With r²SCAN+rVV10//rev-vdW-DF2, we obtain for the reaction Ru(CH3C(O)CHC(CH2)O)(acac)(CO)2* → Ru(acac)(CO)2* + CH3C(O)CHC(CH2)O* on Ru(10-11) (acac: acetylacetonate) (remark: this method puts whole depositions too far uphill) a ΔEr (each adsorbed species calculated separately) of -0.94 eV.